With r2SCAN, we obtain for a neutral Pt-site vacancy in CaF2-type PtAl2 (calculated in a cell of 24 atoms) a D(E) averaged from about 0.4 eV below to about 0.4 eV above EF of 0.368 states/eV per atom.